DFT results

formula	case	theory	remark	segregation energy from the film center, negative if favorable [eV per Nb]
free-standing HfO₂ slab (parent phase: polar orthorhombic Pca21, orientation: (001), cation layers: 6)	polar axis c, 1×2 cell, 2 OH⁻ on the positive face and 2 H⁺ on the negative face, co-doped with 1 Nb for Hf and 1 N for O per 52 Å² cell, dopants in the outermost cation layer at the negative face	PBEsol on r2SCAN+rVV10 geometries	the same calculation in r2SCAN+rVV10 missed its lab check	-1.235